Crystal, Symmetry, Functional, Result
CsCaUBr6, P-31c, r²SCAN+U, nearest neighbours (Ca–Br) 2.90 Å; nearest neighbours (U–Br) 2.93 Å; nearest neighbours (Cs–Br) 3.65 Å
V6Rh5Ir, "C2/m, No. 12", r2SCAN, nearest neighbours (V–Rh) 2.47 Å; nearest neighbours (V–Ir) 2.49 Å; nearest neighbours (V–V) 2.57 Å
AcGaO3, "Pm-3m, No. 221", r2SCAN, nearest neighbours (Ga–O) 1.97 Å; nearest neighbours (Ac–O) 2.79 Å
TiVAl2, "P4/mmm, No. 123", r2SCAN, nearest neighbours (V–Al) 2.76 Å; nearest neighbours (Ti–Ti) 2.78 Å
C16H21AlClN, P-1, r²SCAN+rVV10, nearest neighbours (N–H) 1.03 Å; nearest neighbours (H–C) 1.08 Å; nearest neighbours (C–C) 1.39 Å; nearest neighbours (Al–C) 1.95 Å; nearest neighbours (Al–Cl) 2.22 Å
LaPdSn2, Cmcm, r2SCAN, nearest neighbours (Pd–Sn) 2.60 Å; nearest neighbours (La–Sn) 3.49 Å
Sc3GaN, "Pm-3m, No. 221", r2SCAN, nearest neighbours (Sc–N) 2.18 Å; nearest neighbours (Sc–Ga) 3.09 Å
C10H11N3O2, P-1, r²SCAN+rVV10, nearest neighbours (H–N) 1.02 Å; nearest neighbours (C–H) 1.08 Å; nearest neighbours (O–N) 1.24 Å; nearest neighbours (C–N) 1.29 Å